DFT results

orthorhombic HfMnFeP$_2$ (F222) by DFT-HSE06 => density of states within about 0.4 eV of the Fermi level 0.274 states/eV per atom, highest zone-centre vibration of the computed cell 502.2 cm⁻¹
cubic RuO$_2$ (Pa$\bar{3}$) by DFT (LDA) => density of states within about 0.4 eV of the Fermi level 0.513 states/eV per atom
tetragonal LiCrBr$_4$ (I$\bar{4}$) by AM05+SOC => density of states within about 0.4 eV of the Fermi level 0.489 states/eV per atom, largest spin moment on one atom 2.868 μB, largest orbital moment on one atom, in size 0.143 μB
Ni9Ga2Ge (P-3m1) by DFT-PBEsol => density of states within about 0.4 eV of the Fermi level 0.954 states/eV per atom, spin polarisation near the Fermi level -21.56 %, shear modulus (Hill average) 88.87 GPa, Young's modulus (Hill average) 233.8 GPa, highest zone-centre vibration of the computed cell 292.7 cm⁻¹, largest spin moment on one atom 0.213 μB
tetragonal HfCo$_2$Ag (P4/mmm) by DFT-PBEsol => density of states within about 0.4 eV of the Fermi level 0.792 states/eV per atom, spin polarisation near the Fermi level -61.11 %, highest zone-centre vibration of the computed cell 249.3 cm⁻¹, largest spin moment on one atom 0.509 μB
cubic Mg$_4$Ag$_3$PtSb$_4$ (P$\bar{4}$3m) by DFT-PBEsol => density of states within about 0.4 eV of the Fermi level 0.216 states/eV per atom, highest zone-centre vibration of the computed cell 240.5 cm⁻¹
Ca2RuPt3 (R-3m) by DFT-r2SCAN => density of states within about 0.4 eV of the Fermi level 0.759 states/eV per atom, shear modulus (Hill average) 65.67 GPa, Young's modulus (Hill average) 171.9 GPa, highest zone-centre vibration of the computed cell 230.7 cm⁻¹, Poisson's ratio (Hill average) 0.309, longitudinal speed of sound in a polycrystal 4.532 km/s
monoclinic Hf$_2$ZrSnSe$_4$S$_4$ (C2/m) by r²SCAN+rVV10 => density of states within about 0.4 eV of the Fermi level 0.145 states/eV per atom, highest zone-centre vibration of the computed cell 306.8 cm⁻¹, energy of mixing from Hf2ZrSnSe8 and Hf2ZrSnS8 in the C2/m structure 9.924 meV/atom
tetragonal CeMnGe (P4/nmm) by SOGGA11 => density of states within about 0.4 eV of the Fermi level 1.919 states/eV per atom
ZrV5Au2 (P-4m2) by DFT-r2SCAN => density of states within about 0.4 eV of the Fermi level 1.229 states/eV per atom, highest zone-centre vibration of the computed cell 286.3 cm⁻¹, energy of mixing from V3Au and Zr3Au in the Pm-3n structure 70.79 meV/atom
trigonal Hg$_4$BiSb$_7$ (P3m1) by DFT-r2SCAN => density of states within about 0.4 eV of the Fermi level 0.298 states/eV per atom, highest zone-centre vibration of the computed cell 150.3 cm⁻¹, energy of mixing from HgSb2 and HgBi2 in the P-3m1 structure 0.373 meV/atom
orthorhombic Ba$_4$Mg$_2$AgAuSn$_4$ (Imm2) by rev-vdW-DF2 => density of states within about 0.4 eV of the Fermi level 0.758 states/eV per atom
monoclinic Pt$_5$In (C2/m) by DFT-r2SCAN => density of states within about 0.4 eV of the Fermi level 0.855 states/eV per atom
monoclinic Sr$_2$Mg$_2$Ag$_4$Al$_3$In (Cm) by DFT-PBEsol => density of states within about 0.4 eV of the Fermi level 0.415 states/eV per atom, shear modulus (Hill average) 28.85 GPa, Young's modulus (Hill average) 73.67 GPa, highest zone-centre vibration of the computed cell 282.9 cm⁻¹, energy of mixing from SrMgAg2In2 and SrMgAg2Al2 in the P-3m1 structure 2.428 meV/atom, Poisson's ratio (Hill average) 0.277
tetragonal Ta$_4$Nb$_2$MoW$_5$ (I4mm) by DFT-PBEsol => density of states within about 0.4 eV of the Fermi level 0.718 states/eV per atom, shear modulus (Hill average) 84.67 GPa, Young's modulus (Hill average) 228.8 GPa, highest zone-centre vibration of the computed cell 248.0 cm⁻¹, energy of mixing from Ta2NbMo3 and Ta2NbW3 in the P4/mmm structure 0.261 meV/atom, Poisson's ratio (Hill average) 0.351
monoclinic Sn$_3$CSi$_6$ (Cm) by DFT-PBEsol => density of states within about 0.4 eV of the Fermi level 0.085 states/eV per atom, shear modulus (Hill average) 49.72 GPa, Young's modulus (Hill average) 124.1 GPa, highest zone-centre vibration of the computed cell 705.5 cm⁻¹, Poisson's ratio (Hill average) 0.248, Vickers hardness (empirical estimate) 7.507 GPa
Nb5Mo3C4 (Cm) by optB88-vdW => density of states within about 0.4 eV of the Fermi level 0.456 states/eV per atom
monoclinic WPtS$_2$Se$_2$ (C2/m) by rVV10 (remark: doubtful: it relaxed to a cell whose proportions differ from the given one's by over 8%) => density of states within about 0.4 eV of the Fermi level 0.442 states/eV per atom, highest zone-centre vibration of the computed cell 328.5 cm⁻¹
cubic Co$_3$NiAl$_8$ (Pm$\bar{3}$m) by DFT-HSE06 => density of states within about 0.4 eV of the Fermi level 0.445 states/eV per atom, energy of mixing from CoAl2 and NiAl2 in the Fm-3m structure -1.681 meV/atom
tetragonal Ti$_6$Zn$_2$AlIn$_3$ (I4mm) by OFR2 => density of states within about 0.4 eV of the Fermi level 0.872 states/eV per atom
tetragonal Sc$_6$Au$_4$AlIn (I4/mmm) by DFT-HSE06 => density of states within about 0.4 eV of the Fermi level 0.454 states/eV per atom
monoclinic Au$_3$Co$_2$NiO$_6$ (C2/m) by PBEsol+SOC (remark: not the ground state) => density of states within about 0.4 eV of the Fermi level 0.445 states/eV per atom, largest spin moment on one atom 0.959 μB, largest orbital moment on one atom, in size 0.078 μB
RhPt2Al2 (C2/m) by rev-vdW-DF2 => density of states within about 0.4 eV of the Fermi level 0.234 states/eV per atom
HfMoGe (Pnma), +1% uniaxial strain along [010] by HISS => density of states within about 0.4 eV of the Fermi level 0.285 states/eV per atom, energy relative to the unstrained cell 0.652 meV/atom, uniaxial stress, positive in tension 1.413 GPa
tetragonal LiAu (P4/mmm), 3 + 3 superlattice by DFT-HSE06 => density of states within about 0.4 eV of the Fermi level 0.216 states/eV per atom
monoclinic SrN (C2/m) by DFT-PBEsol => density of states within about 0.4 eV of the Fermi level 0.479 states/eV per atom
trigonal Sn$_5$Ge$_4$Pb$_3$ (P3m1) by DFT-r2SCAN => density of states within about 0.4 eV of the Fermi level 0.149 states/eV per atom
trigonal BaSc$_3$Al$_8$ (P3m1) by DFT-HSE06 => density of states within about 0.4 eV of the Fermi level 0.475 states/eV per atom
monoclinic Y$_6$AlGaSe$_4$ (C2/m), +0.5% biaxial strain in the (001) plane by DFT (LDA) => density of states within about 0.4 eV of the Fermi level 0.301 states/eV per atom
tetragonal Cu$_5$NiSn$_2$ (I4/mmm) by DFT-PBEsol => density of states within about 0.4 eV of the Fermi level 0.382 states/eV per atom, highest zone-centre vibration of the computed cell 234.7 cm⁻¹
TiZrBi (I4/mmm) by DFT-HSE06 => density of states within about 0.4 eV of the Fermi level 0.717 states/eV per atom
triclinic Pd$_4$AuIn (P$\bar{1}$) by DFT-r2SCAN => density of states within about 0.4 eV of the Fermi level 0.519 states/eV per atom